Simulation summary

With r²SCAN, we obtain for VNi$_{2}$Pt (P4/mmm, tetragonal) (remark: the magnetic order is undecided) a largest site-resolved magnetic moment of 1.28 μB, a J$_{s}$ of 0.00 T, a modulus of the electron spin polarization P(E$_{F}$) of 0.00 % and an energy change from FM to the most stable non-FM ordering of -4 meV per magnetic atom.